Compound; System; Method; Remark; Result
Si(111), with one H on each top Si atom; etch step (*Si)GeF3 + H2O(g) → *SiH + GeF3(OH)(g) (H2O breaking the last Ge-Si back bond), 1.15 nm² cell; r2SCAN+rVV10; its k-points omit Γ, so the gap may be too wide; "highest occupied level of the slab (before the step, relative to vacuum) -5.98 eV; lowest unoccupied level of the slab (before the step, relative to vacuum) -4.55 eV; highest occupied level of the slab (after the step, with any gaseous product gone, relative to vacuum) -5.05 eV"
α-cristobalite SiO2(101) with 4.9 F per nm²; "etch step (*O)SiF3 + HF(g) + H2O(g) → *OH + H2O(g) + SiF4(g) (HF breaking the last Si-O back bond, with H2O as the proton's relay; once the site has reacted with 2 HF), 1.63 nm² cell"; r2SCAN+rVV10; -; "highest occupied level of the slab (before the step, relative to vacuum) -9.17 eV; lowest unoccupied level of the slab (before the step, relative to vacuum) -2.26 eV; highest occupied level of the slab (after the step, with any gaseous product gone, relative to vacuum) -8.86 eV; lowest unoccupied level of the slab (after the step, with any gaseous product gone, relative to vacuum) -2.09 eV"
(0001) surface of β-Si₃N₄ terminated by OH (6.0 nm⁻²) and NH (6.0 nm⁻²); etch step (*N)2(*NH)SiF + H2O(g) → (*N)2SiF(OH)···*NH2 (H2O adding across the Si-N back bond (to *NH)), lateral cell size: 1.50 nm²; r2SCAN+rVV10; "one edge is a state of the slab's back; the surface is metastable, as it has a lower form"; "highest occupied level of the slab (before the step, relative to vacuum) -6.56 eV; lowest unoccupied level of the slab (before the step, relative to vacuum) -1.94 eV"
Si₀.₅Ge₀.₅(100) fully covered by OH–Si–Ge–H dimers, with the adsorbates on alternating sides of the row; etch step (*Ge)(*GeH)(*Si)Si(OH) + HF(g) → (*GeH)(*Si)SiF(OH) + *GeH (HF breaking the Si-Ge back bond), silicon atom with starting bonds of 1.66 Å to oxygen, 2.36 Å to silicon and 2.39 and 2.47 Å to germanium, losing the 2.39 Å bond, 1.22 nm² simulation cell; r2SCAN+rVV10; "its k-points omit Γ, so the gap may be too wide; one random arrangement of the alloy"; "highest occupied level of the slab (before the step, relative to vacuum) -4.72 eV; lowest unoccupied level of the slab (before the step, relative to vacuum) -3.24 eV"
(110)-oriented Si surface capped with H atoms; neutral Al atom on Si's site, computational cell spanning 1.25 nm^2; r2SCAN+rVV10; its k-points omit Γ, so the gap may be too wide; "highest occupied level of the slab (with Al in the top atomic layer, without that site's H, relative to vacuum) -4.94 eV; lowest unoccupied level of the slab (with Al in the top atomic layer, without that site's H, relative to vacuum) -3.49 eV"
clean p(2×2)-reconstructed Ge(100) surface with asymmetric (buckled) dimers after uptake of 15.6 F atoms/nm²; in-plane supercell area: 1.28 nm2; r2SCAN+rVV10; "a rebuilt layer, which a real surface needn't reach; this method missed its lab check on level shifts"; "highest occupied level of the slab (relative to vacuum) -7.71 eV; lowest unoccupied level of the slab (relative to vacuum) -6.24 eV"
initially bare wurtzite ZnO(10-10), after adsorbing 1.5 H per nm²; 1.34 nm² cell; r2SCAN+rVV10; -; "highest occupied level of the slab (relative to vacuum) -6.05 eV; lowest unoccupied level of the slab (relative to vacuum) -4.73 eV"
clean MgO(100) surface; etch step NF3(g) → F (on 1 Mg) + NF2 (on 3 Mg and 1 O) (NF3 breaking its N-F bond), lateral cell size: 1.41 nm²; r2SCAN+rVV10; -; "highest occupied level of the slab (before the step, relative to vacuum) -5.47 eV; lowest unoccupied level of the slab (before the step, relative to vacuum) -1.40 eV; change in the cell's outward dipole (at the transition state, from the surface before the step) -0.39 e Å"
clean GaN(101̄0) surface; "etch step *GaCl + HCl(g) → *GaCl-Cl + H (on 1 N) (HCl splitting its H-Cl bond; once the site has reacted with 1 HCl), lateral cell size: 0.99 nm²"; r2SCAN+rVV10; -; "highest occupied level of the slab (before the step, relative to vacuum) -6.34 eV; lowest unoccupied level of the slab (before the step, relative to vacuum) -4.35 eV"
amorphous HfO₂ surface with an initial OH density of 6.7 nm⁻², after uptake of 3.3 HCl nm⁻²; in-plane supercell area: 1.20 nm2; r2SCAN+rVV10; "a rebuilt layer, which a real surface needn't reach; one patch of a glass that a learned potential made"; "highest occupied level of the slab (relative to vacuum) -6.71 eV; lowest unoccupied level of the slab (relative to vacuum) -2.31 eV"
surface-chlorinated α-Al₂O₃(0001) with terminal Cl and bridging OH coverages of 5.1 and 5.1 nm⁻², respectively; etch step *AlCl + *OH + HF(g) + HF(g) → *AlCl-F + HF(g) + H2O(g) (HF turning OH into H2O, with a second HF as the proton's relay), lateral cell size: 1.37 nm²; r2SCAN+rVV10; -; "highest occupied level of the slab (after the step, with any gaseous product gone, relative to vacuum) -8.79 eV; lowest unoccupied level of the slab (after the step, with any gaseous product gone, relative to vacuum) -2.85 eV; change in the cell's outward dipole (after the step, with any gaseous product gone, from the surface before the step) -0.04 e Å"
OH-covered Cu₂O(100) (5.6 bridging OH per nm²), a model for native Cu oxide; 1.43 nm² periodic slab model; HSE06-D3(BJ)//r2SCAN+rVV10; -; "highest occupied level of the slab (relative to vacuum) -4.90 eV; lowest unoccupied level of the slab (relative to vacuum) -2.50 eV"
pristine GaP(110); "reaction SiH4(g) → SiH3* + H* (dissociative adsorption; SiH3 goes to the P atom and H to the Ga atom) at two bonded surface atoms (bare Ga and bare P), computational cell spanning 1.25 nm^2"; r2SCAN+rVV10; its k-points omit Γ, so the gap may be too wide; "highest occupied level of the slab (before the step, relative to vacuum) -5.79 eV; lowest unoccupied level of the slab (before the step, relative to vacuum) -3.92 eV"
clean AlN(101̄0) surface; "etch step *AlBr + HBr(g) → *AlBr-Br + H (on 1 N) (HBr splitting its H-Br bond; once the site has reacted with 1 HBr), lateral cell size: 0.93 nm²"; r2SCAN+rVV10; -; "highest occupied level of the slab (before the step, relative to vacuum) -6.24 eV; lowest unoccupied level of the slab (before the step, relative to vacuum) -3.27 eV"
hydroxylated monoclinic ZrO2(-111), with 4.5 bridging OH per nm², after replacing 4.5 OH per nm² by F; 1.33 nm² cell; HSE06//r2SCAN+rVV10; -; "highest occupied level of the slab (relative to vacuum) -8.09 eV; lowest unoccupied level of the slab (relative to vacuum) -2.58 eV"
1L MoS₂, oxygen-for-sulfur substitution, 8.6 atoms/nm²; in-plane supercell area: 1.40 nm2; HSE06//r2SCAN+rVV10; -; "highest occupied level of the slab (relative to vacuum) -6.59 eV; lowest unoccupied level of the slab (relative to vacuum) -5.71 eV"